Simulation summary

Formula  Case  Functional  Remark  Result
gas-phase reaction Cu(nacnac)(thf) → Cu(nacnac) + THF  nacnac: N,N'-dimethyl-2,4-pentanediiminato, thf: tetrahydrofuran  a collision-limit estimate on ωB97M-V//PBE0-D3(BJ)  not checked against measurements  log10 of the upper limit to the high-pressure-limit rate constant (s⁻¹) at 200 °C 13.0
Al(dmap) adsorbed on Al-terminated θ-CuAl2(001) precovered with 2.7 dmap per nm²  1.83 nm² cell, dmap: 1-dimethylamino-2-propoxide  rev-vdW-DF2  the surface itself rearranges; the search may have missed a lower arrangement of the layer  longest C-C bond length in the adsorbate 1.53 Å; intra-adsorbate Al–O bond length 1.77 Å; intra-adsorbate C–O bond length 1.41 Å; intra-adsorbate Al–N bond length 2.30 Å; largest C-N bond length inside the adsorbate 1.48 Å
excess Ge atom in non-crystalline Si3N4  net charge +2, Fermi energy at midgap, cell average over ground-state sites  DFT-r2SCAN  not checked against measurements; a learned potential made the glass; the guest binds to a flaw of the glass in some cells  formation energy with μ_Ge = E(bulk Ge) 3.02 eV; solution energy relative to a free Ge atom -0.86 eV
gas-phase reaction CoCp(CO) + Si(OH)(OSiH3)3 → CoH(OSi(OSiH3)3)Cp(CO)  second reactant: a molecular model of a lone silanol; surface modeled: silica  PBE0-D3(BJ)//ωB97X-D3(BJ)  not checked against measurements  ΔH_r(T = 298 K) 22.0 kJ mol⁻¹